{"compound": "YRu2Ge2", "space_group": "I4/mmm", "system": "(001) surface, ending in Ge over 2 Ru", "method": "r²SCAN", "E_vac − EF [eV]": 5.0}
{"compound": "CaNi₄B(101̄1) surface", "space_group": "No. 191", "system": "Ni termination above Ni and 2 Ni", "method": "r²SCAN", "E_vac − EF [eV]": 4.5}
{"compound": "ScIr₃B₄(101̄0) surface", "space_group": "No. 176", "system": "Ir termination above ScIr", "method": "r²SCAN", "E_vac − EF [eV]": 4.2}
{"compound": "BaAl₂Si₂(103) surface", "space_group": "No. 139", "system": "Al termination above Si", "method": "r²SCAN", "E_vac − EF [eV]": 3.8}
{"compound": "Sr₄RhO₆(101̄1) surface", "space_group": "No. 167", "system": "Sr termination above 2 O", "method": "r²SCAN", "E_vac − EF [eV]": 3.1}
{"compound": "TiRh₄Zn₂Al(101) surface", "space_group": "No. 123", "system": "half a plane of Zn termination above 2 Rh", "method": "r²SCAN", "E_vac − EF [eV]": 4.5}
{"compound": "Ca₃Ir₃Zn(010) surface", "space_group": "No. 63", "system": "2 Ca termination above Ir", "method": "r²SCAN", "E_vac − EF [eV]": 2.3}
{"compound": "CaYRh₂Zn(011) surface", "space_group": "No. 44", "system": "Rh termination above Ca", "method": "r²SCAN", "E_vac − EF [eV]": 2.9}
{"compound": "La₂YB₁₀O₁₉(110) surface", "space_group": "No. 5", "system": "O termination above O and La", "method": "r²SCAN", "E_vac − EF [eV]": 1.7}
{"compound": "Y3Si", "space_group": "Pnma", "system": "(001) surface, ending in 2 Y over Y", "method": "r²SCAN", "E_vac − EF [eV]": 2.8}
{"compound": "lacunar spinel GaTi₄S₈(111) surface", "system": "Ga termination above 4 S", "method": "r²SCAN", "E_vac − EF [eV]": 5.4}
{"compound": "LaPdSiN", "space_group": "P4/nmm", "system": "(100) surface, ending in LaPdSiN over LaPdSiN", "method": "r²SCAN", "E_vac − EF [eV]": 3.0}